DFT results

Crystal & Symmetry & Method & Result \\
\hline
Nd2HgO4 & C2/m & r2SCAN & highest polar longitudinal frequency 712 cm-1 \\
AlBa$_2$GeP & P2$_1$/m & r2SCAN+rVV10 & rms displacement at 298 K (Ba, a) 0.134 Å; rms displacement at 298 K (Ba, b) 0.110 Å; rms displacement at 298 K (Ba, c) 0.113 Å; rms displacement at 298 K (Al, a) 0.108 Å; rms displacement at 298 K (Al, b) 0.111 Å; rms displacement at 298 K (Al, c) 0.118 Å \\